Computed values

We ran HSE06 on r2SCAN geometries on an O atom (bonded to 3 In and 1 Zn; 3.85 Å from the defect) at interstitial H (charge +1; as a hydroxyl; nearest metals In at 2.3 Å, In at 2.6 Å, In at 2.7 Å, In at 2.9 Å and In at 3.3 Å) in amorphous 3:1:1 indium-gallium-zinc oxide (remark: such values missed their lab check; a learned potential made the glass; includes a lasting rearrangement of the glass) and found that its ¹⁷O QCC (C_Q) is -1.47 MHz. We ran DFT-r2SCAN on the V_Zn–N_O complex in ZnO (spin state with total moment 1 μB for defect charge 0 and 2 μB for defect charge -1, metastable form of the defect at charge 0) (remark: one charge is never the lowest (negative U); may be a broken-symmetry spin state; such values missed their lab check) and found that its luminescence band width at 0 K for capture of an electron by the defect with charge 0 is 0.30 eV. When one adsorbed Zn atom on an Cu(111) substrate is calculated with RPBE (remark: the same calculation in r2SCAN+rVV10 missed its lab check on metal adatoms), the energy of adsorption from the free atom (negative for stable adsorption) is -0.730 eV. We ran RPBE//r2SCAN+rVV10 on the reaction Y* + 3 F* + 3 H(Me2amd)(g) → Y vacancy + Y(Me2amd)3(g) + 3 HF(g) (Me2amd = N,N'-dimethylacetamidinate) at a top Y atom (originally bonded to 8 F) on YF3(010) (surface unit cell of 1.66 nm²) (remark: r2SCAN+rVV10 missed its lab check on which materials etch) and found that its energy change of the overall reaction per etched atom is 5.22 eV. We ran harmonic transition-state theory on r2SCAN+rVV10//rev-vdW-DF2 on CHCHCCHC* → CHCHCCH* + C* on the Mo/Si-terminated (110) facet of tetragonal MoSi2 (remark: the same calculation in rev-vdW-DF2 missed its lab check on barriers) and found that its lg(k_fwd/s⁻¹) at 200 °C is -1.4, its lg(k_fwd/s⁻¹) at 300 °C is 1.2, its lg(k_fwd/s⁻¹) at 400 °C is 3.0 and its base-10 logarithm of the per-site reverse rate constant in s⁻¹ at 300 °C and unit coverages is -0.5. We ran B3LYP-D4/C-PCM with no outer waters on aqueous [Cr(C2HO4)(H2O)4]²⁺ (octahedral, quartet, ligand bound by 2 carboxyl O, protonated at carboxyl O; ligand, in any protonation state: oxalate) and found that its highest normal-mode frequency (harmonic) is 3783 cm-1. When an O atom (bonded to 3 In and 1 Zn at 2.04 to 2.32 Å) in amorphous 2:1:3 indium-gallium-zinc oxide (undefected host, quenched structure no. 7) is calculated with r2SCAN with semicore states (remark: such values missed their lab check; a learned potential made the glass), the ¹⁷O QCC (C_Q) is 3.62 MHz. We ran r2SCAN+rVV10 on a freestanding (100)-oriented tetragonal Hf0.5Zr0.5O2 (P42/nmc) thin film with a thickness of 12 cation layers (orientation given in the axes of a 3.6 × 3.6 × 5.2 Å cell, Hf planes alternating with Zr planes, both faces clean) (remark: not checked against measurements) and found that its average Bader charge per cation in cation layer 1 from each surface, both sides averaged is 2.61 e, its average Bader charge per cation in cation layer 2 from each surface, both sides averaged is 2.64 e, its average Bader charge per cation in cation layer 3 from each surface, both sides averaged is 2.65 e, its average Bader charge per cation in cation layer 4 from each surface, both sides averaged is 2.68 e, its average Bader charge per cation in cation layer 5 from each surface, both sides averaged is 2.67 e and its average Bader charge per cation in cation layer 6 from each surface, both sides averaged is 2.68 e. We ran DFT-HSE06 on oxygen interstitial near the heterointerface of an amorphous SiO2 film on amorphous InGaZnO4 (within amorphous SiO2, 1.8 Å off interface 1, attached to 2 Si in charge state q = +2, to 2 Si in charge state q = -2) (remark: one site in one model; this method missed its lab check) and found that its (0/-2) charge transition level above the VBM of amorphous InGaZnO4 is 2.22 eV, its (0/-2) charge transition level below the CBM of amorphous InGaZnO4 is 0.40 eV, its (0/-2) charge transition level above the VBM of amorphous SiO2 is 2.72 eV and its (0/-2) charge transition level below the CBM of amorphous SiO2 is 4.75 eV. When an O atom (in C5MoO5; bonded to C; O-C 1.13 Å) of reacted Mo(CO)6 (split into C5MoO5 (on Pt) and CO (on Pt)) on bare Pt(111) surface (adsorption density 0.94 nm⁻²) is calculated with r2SCAN+rVV10 (remark: other products may be lower), the vertical offset Δz from the highest non-H atom of the pre-adsorption surface is 5.3 angstrom. We ran HISS on the Si_i defect in Si (net spin moment: 0 μB for charge +2, 1 μB for charge +1) (remark: one charge is never the lowest (negative U)) and found that its ΔQ in the one-dimensional configuration coordinate diagram (+2/+1) is 3.18 amu^½ Å and its largest atomic displacement between the +2 and +1 charge states is 0.53 angstrom. When a freestanding (001)-oriented tetragonal HfO2 (P42/nmc) thin film with a thickness of 6 cation layers (hkl for a 3.6 × 3.6 × 5.2 Å cell, ε_biax = +3%, bare) is calculated with r2SCAN on r2SCAN+rVV10 geometries (remark: not checked against measurements; it may have no barrier to the lower form; only metastable), the surface formation energy (mean of both faces, relative to the equally strained crystal) is 1.23 J/m², the energy relative to the unstrained bulk monoclinic (P21/c) phase is 587.8 meV per cation and the magnitude of the vacuum-level offset between the two faces is 0.00 eV. We ran LDA on rescaled PBEsol geometries on the manganese impurity atom on the (111) facet of Rh [No. 225] (manganese coverage of one atom per 8.0 Å of step, on unreconstructed vicinal (332) with terraces of width 12.3 Å and close-packed B steps exposing triangular microfacets) (remark: the same calculation in r2SCAN+rVV10 missed its lab check; a single point with large forces left, so relaxing it would change the energy) and found that its terrace-to-step segregation energy (lowest-energy site on each, positive for enrichment at steps) is 0.18 eV, its step energy change Δβ per unit length (Mn moved from terrace to step) is -22 meV/Å, its base-10 logarithm of the occupation of the most favourable step site relative to the most favourable terrace site (dilute Boltzmann approximation, 25 °C) is 3.0, its base-10 logarithm of the occupation of the most favourable step site relative to the most favourable terrace site (dilute Boltzmann approximation, 200 °C) is 1.9 and its base-10 logarithm of the occupation of the most favourable step site relative to the most favourable terrace site (dilute Boltzmann approximation, 400 °C) is 1.3. When the etch step (*Ge)(*GeH)(*Si)Si(OH) + HBr(g) → (*Ge)(*Si)SiBr(OH) + *GeH2 (HBr breaking the Si-Ge dimer bond) on Si0.5Ge0.5(100), with OH on each dimer's Si and H on its Ge, on alternate sides of the row (at the Si that starts bonded to O at 1.66, Si at 2.36, Ge at 2.40 and Ge at 2.46 Å, whose 2.46 Å bond breaks, 1.22 nm² cell) is calculated with HSE06-D3(BJ)//r2SCAN+rVV10 (remark: its k-points omit Γ, so the gap may be too wide; one random arrangement of the alloy), the calculated gap between the highest occupied and lowest unoccupied levels of the thin slab before reaction, including surface states is 1.89 eV, the energy of the highest occupied state of the initial slab, referenced to vacuum is -4.99 eV, the LUMO level of the slab before the etch step (E_vac = 0) is -3.10 eV, the calculated E_g (thin slab with surface states, after the step, any gaseous product desorbed) is 1.97 eV, the position of the slab's highest occupied electronic level after the step and loss of any gaseous product (vacuum level set to zero) is -5.10 eV and the lowest unoccupied energy level of the slab relative to vacuum after the reaction step and removal of any gaseous product is -3.13 eV. We ran DFT-r2SCAN on an O atom (bonded to 2 In and 2 Zn; 3.44 Å from the defect) at an O vacancy (charge 0; the missing O was bonded to 2 Ga and 1 Zn; nearest metals Ga at 1.3 Å, Zn at 1.9 Å, Ga at 2.7 Å, Zn at 2.8 Å and In at 3.4 Å) in amorphous 2:1:2 indium-gallium-zinc oxide (remark: not checked against measurements; a learned potential made the glass; includes a lasting rearrangement of the glass; with the core hole its sign may differ) and found that its initial-state O 1s core-level shift (CLS) from the mean O binding energy in the defect-free film is -0.31 eV and its initial-state O 1s core-level binding energy shift relative to the same atom in the defect-free structure is -0.17 eV. We ran optB88-vdW//rev-vdW-DF2 on the reaction Al(C2H5)3* + ZrCpCl3* → Al(C2H5)3Cl* + ZrCpCl2* on Al-terminated D023-ZrAl3(110) (remark: this method puts whole depositions too far uphill) and found that its reaction energy E_rxn, non-interacting separate adsorbates is -0.16 eV.